Calculated properties

Rh3PtGa2 [P2/m], +1% biaxial strain in the (001) plane
functional: HISS
calculated VBM–CBM gap: 0.00 eV

Cd2MgAsClI2 [Pm]
functional: BEEF-vdW
mean atomic volume: 37.1 Å3/atom

InLiNa4O4 [C2]
functional: PBEsol
arithmetic mean of the Voigt and Reuss shear moduli: 19.46 GPa
VRH Young's modulus: 52.02 GPa
max. Γ phonon freq. (computed cell): 508.3 cm^-1
mixing energy relative to Li5InO4 and Na5InO4 in the C2/m structure: 29.85 meV per atom
Poisson's ratio (Hill): 0.337
v_L (polycrystal): 4.975 km s⁻¹

CaF2-type NiSi2
functional: WC
mean density of states in a window of roughly ±0.2 eV centred on E_F: 0.297 states/eV per atom
Fermi-surface average of v_F: 6.582 10⁵ m/s

AlGa3InN5 [R3m]
functional: HSE06
calculated minimum direct energy gap: 1.969 eV

MnCo4Fe [P3m1]
functional: r2SCAN
net spin moment: 2.25 μB/atom

CoIrRuNb [Pmmm], biaxially strained by +1.6% in the (001) plane
functional: PBEsol+SOC
mean density of states in a window of roughly ±0.2 eV centred on E_F: 0.857 states/eV per atom
Fermi-surface average of v_F: 3.968 10⁵ m/s

half-Heusler PbPtZr
functional: r2SCAN
D_calc: 12.12 g/cm3
average nearest-neighbor distance ⟨d_NN⟩: 2.801 Å
a: 6.468 Å
mean distance d_avg of the 4 nearest atoms from the Pb site: 2.801 Å

Bi4PdRh [P2/m]
functional: PBEsol
mean atomic volume: 23.8 Å3/atom

NiSc2Mg2 [I4/mmm], ε_biax = +2% in the (001) plane, all other strains zero
functional: MACE-MPA-0 (machine-learned potential)
strain energy: 6.736 meV per atom
mean biaxial stress (tension positive): 2.541 GPa

GaAu2CaGe [I4mm]
functional: r2SCAN
mean density of states in a window of roughly ±0.2 eV centred on E_F: 0.371 states/eV per atom
polarization-averaged intraband plasma energy: 5.734 eV
intraband plasma frequency ω_p (E ∥ ab): 5.447 eV
bare c-axis plasma frequency ω_p,c: 6.267 eV
ρ × λ (directional average): 13.39 10⁻¹⁶ Ω m²
ab-plane ρ × λ: 13.85 10⁻¹⁶ Ω m²

BaSrZnSi [R3m], on the lattice of BaSrZnAl
functional: PBEsol
mean density of states in a window of roughly ±0.2 eV centred on E_F: 0.563 states/eV per atom
Fermi-surface average of v_F: 2.399 10⁵ m/s